Simulation summary

With RPBE + transition-state theory with r²SCAN vibrations, we obtain for Ir divacancy in cubic Ir (space group Fm-3m) (remark: the same calculation in r2SCAN missed its lab check on diffusion in compounds, but not in pure metals) a log10 Dd (Dd in cm²/s, diffusivity of the defect itself, T = 300 °C) of -15.8.
Calculations on a C atom (bonded to 4 Si at 1.85 to 1.97 Å; 3.7 Å from the defect's centre; 3.9 Å into the 4H-SiC from the interface at the Si face (0001) of 4H-SiC) at interstitial H (charge -1; 2.5 Å into the 4H-SiC from the interface at the Si face (0001) of 4H-SiC) in a stack of nitrided SiO2 on the polar faces of 4H-SiC with HSE06 (remark: one small model of the interface) yield a ground-state IAO charge of C of -1.09 e.
With rev-vdW-DF2, we obtain for SnCl2 in the solid state (chain structure, space group Pnma, 4 formula units per primitive cell) (remark: the crystal's vibrations may need more k-points) a lowest zone-center optical phonon frequency of 18 cm-1.
With CCSD(T)//ωB97X-D3(BJ), we obtain for the gas-phase dissociative ionization e⁻ + TiF2(NH3) → TiF2 + NH3⁺ + 2 e⁻ (remark: not checked against measurements) a thermochemical threshold Eth(0 K) of 11.39 eV.
Calculations on the reaction [C4H9S]* + HfCl4 → Cl* + [C4H9S]HfCl3 at a full inhibitor layer of butanethiol (bound by BuSH + OH* → C4H9S* + H2O; 5.7 per nm²) on wurtzite CoO(0001) with 5.7 bridging OH per nm² (a model of cobalt's native oxide) (1.40 nm² cell) with r²SCAN+rVV10 (remark: not checked against measurements; from a constrained structure, not a true saddle) yield a saddle-point energy relative to the isolated reactants of 2.53 eV and an activation barrier from the adsorbed state of 2.85 eV.
Calculations on Sr-doped rock-salt MgO (2 Sr replacing Mg in 16 formula units) (1 SQS cell, stress = 0) with r²SCAN+rVV10 (remark: not checked against measurements) yield an energy relative to 0.875 rock-salt MgO + 0.125 rock-salt SrO of 268.7 meV per formula unit.
Calculations on the Cr + Tc system (two neutral atoms in free space) (lowest-lying electronic state obtained) with scalar-relativistic r²SCAN yield an energy of the HOMO with the atoms 0.6 Å apart of -3.20 eV, an energy of the HOMO with the atoms 0.7 Å apart of -2.99 eV, an energy of the HOMO with the atoms 0.8 Å apart of -2.99 eV, an energy of the HOMO with the atoms 0.9 Å apart of -3.16 eV, an energy of the HOMO with the atoms 1 Å apart of -3.30 eV and an energy of the HOMO with the atoms 1.1 Å apart of -3.35 eV.
Calculations on F on O's site next to Mg on Al's site in alpha-Al2O3 (space group R-3c) (in its lowest form at each charge) with HSEsol (remark: the pair may not be bound; not checked against measurements) yield a (2-/0) thermodynamic transition level above the valence band edge of 8.02 eV, a dε(0/-2)/dP, referenced to the VBM of 19 meV/GPa and a pressure coefficient of EC − ε(0/-2) of 30 meV/GPa.
With binary-encounter-Bethe (BEB) theory on Hartree-Fock orbitals with an ωB97M-V threshold, we obtain for gaseous CH2tBu (name: neopentyl radical) (remark: not checked against measurements) a total electron-impact ionization cross section at 10 eV of 0.203 Å², a total electron-impact ionization cross section at 12 eV of 0.403 Å², a total electron-impact ionization cross section at 15 eV of 1.33 Å², a total electron-impact ionization cross section at 20 eV of 4.21 Å², a total electron-impact ionization cross section at 30 eV of 8.67 Å² and a total electron-impact ionization cross section at 50 eV of 12.5 Å².
With DD-RSH-CAM, we obtain for a rhenium substitutional on molybdenum in 2H-MoSe2 (space group P63/mmc) (remark: spin-orbit coupling matters here, and is left out; less sure for a partly filled d or f shell; a charge may not be stable) a (-/0) thermodynamic transition level above the valence band edge of 1.32 eV and a (-/0) thermodynamic transition level below the conduction band edge of 0.06 eV.
With RPBE//rev-vdW-DF2, we obtain for AlH(CH3)Cl* → AlHCl* + CH3* on Al-terminated θ-CuAl2(001) an activation energy (Ea) relative to the adsorbed reactant state of 0.65 eV and an apparent activation barrier, referenced to the gas-phase reactant of -0.54 eV.
Calculations on a free-standing (010) film of 6 cation layers cut from polar orthorhombic (Pca21) HfO2 (polar axis c, with 1 × (O replaced by NH) on each face per 26 Å² cell) with r²SCAN+rVV10 (remark: not checked against measurements) yield a cation layer 1–2 spacing change vs. bulk (layer 1 at surface, avg. of both sides) of 8.7 %, a cation layer 2–3 spacing change vs. bulk (layer 1 at surface, avg. of both sides) of -0.3 % and a cation layer 3–4 spacing change vs. bulk (layer 1 at surface, avg. of both sides) of 0.1 %.